Calculated properties

We ran transition-state theory on PBE0-D3(BJ)//ωB97M-V with Lindemann falloff on the gas-phase reaction Ru(acac)3 → Ru(acac)2(CH3) + CH3C(O)CHCO (acac: acetylacetonate) (remark: the same calculation in ωB97M-V missed its lab check on main-group rates; a bond opens before this saddle, over an unknown barrier) and found that its log k upper limit (base 10, k in s⁻¹) at 300 °C and 100 Pa N₂ is -8.2.
When the reaction WF6 → WF5* + F* on non-crystalline Al₂O₃ with 7.2 surface OH groups per square nanometer (in-plane cell area 1.11 nm², pressure of the gas 10 Pa) is calculated with transition-state theory on ωB97M-V//r2SCAN+rVV10 (remark: r2SCAN+rVV10 missed its lab check on sticking probabilities; a higher saddle may lie on the way; includes a surface proton's move; one patch of a glass that a learned potential made; other bonds change too; the product can fall back, so it assumes a further step that takes 1 s; the saddle may be that of another motion; the slab has a lower form), the log10 of net reaction events per site per second at 150 °C, disregarding competing reactions is -2.4, the log10 of net reaction events per site per second at 250 °C, disregarding competing reactions is -1.7, the log10 of net reaction events per site per second at 350 °C, disregarding competing reactions is -1.3 and the log10 of net reaction events per site per second at 450 °C, disregarding competing reactions is -2.2.
We ran r2SCAN+rVV10 on a neutral Al atom on Ga's site in Ga-adatom-stabilized clean GaN(000-1)-(2×2) surface (1.05 nm² supercell) and found that its mean length of the Al atom's bonds to the host (in an adatom's place) is 1.85 Å, its mean Al–host bond length d_avg at a site in the second atomic layer is 1.88 Å, its mean length of the Al atom's bonds to the host (in the fourth atomic layer) is 1.89 Å and its mean distance from aluminum in the sixth atomic layer to its bonded host neighbours is 1.89 Å.
When the gas-phase silylation reaction Co(CH₂CHCH₂)(CO)₃ + SiH₄ → Co(SiH₃)(CO)₃ + CH₃CHCH₂ is calculated with ωB97X-D3(BJ), the first reactant's reacting Co–C bond length is 1.99 Å, the Mayer bond order in reactant 1 of the Co–C bond involved in the reaction is 1.93, the q_Hirshfeld(Co) in the first reactant is -0.02 e, the length of the reacting H–Si bond in the second reactant is 1.48 Å and the Mayer bond order (MBO) of the reactive H–Si bond in the second reactant is 0.96.